DFT results

When BN (hexagonal (h-BN), P63/mmc) is measured, the formation enthalpy is -250.91 kJ/mol (298 K). Within r2SCAN+rVV10, orthorhombic BN (Fmm2) is found to have a formation energy from the elements of -1.41 eV/atom.